Simulation summary

Dy3CuGeSe7 in P63, Ge vacancy by HSE06 (remark: 4f levels left out) → transition level ε(2−/4−) measured from the VBM 1.48 eV, transition level ε(2−/4−) measured down from the CBM 0.56 eV
intermetallic ZrAu₂ in I4/mmm, No. 139, (001) surface, outermost layer Au, subsurface Zr by r2SCAN → vertical relaxation of surface gold (negative towards the centre of the slab) -0.05 Å
Hf3TaC4 in R-3m, (0001) surface, ending in half a plane of Ta over C by r2SCAN → vertical relaxation of surface tantalum (negative towards the centre of the slab) -0.29 Å
LuOAt in P4/nmm, No. 129 by HSE06 → calculated bandgap in the monolayer limit 3.43 eV